Computed values

adsorbate-free Ru(0001), surface Ru atom (bonded to 9 Ru, and to I of the adsorbate; level with the adsorbate-free surface's top heavy atom; one of 3 alike) beside reacted HI (split into I (on Ru) and H (on Ru)), coverage 0.99 per nm² by RPBE ΔSCF on r2SCAN+rVV10 geometries (remark: its lab check passed, but had no case like this; other products may be lower) -> Ru 3d5/2 XPS peak position on a Fermi-referenced binding-energy scale calibrated with one measured line 279.71 eV, Ru 3d5/2 binding energy shift relative to the substrate peak -0.28 eV
clean (110) surface of RuAl, surface Ru atom (bonded to H, 6 Al and 4 Ru, and to C of the adsorbate; 0.1 Å above the adsorbate-free surface's top heavy atom; one of 2 alike) beside intact adsorbed Sn(NMe2)4, coverage 1.00 per nm² by RPBE ΔSCF on r2SCAN+rVV10 geometries (remark: its lab check passed, but had no case like this; partly dissociated, with a bond stretched by over 18%; its calibration, in a metal, may not carry over; at best metastable, as a reacted form is lower) -> Ru 3d5/2 XPS peak position on a Fermi-referenced binding-energy scale calibrated with one measured line 278.75 eV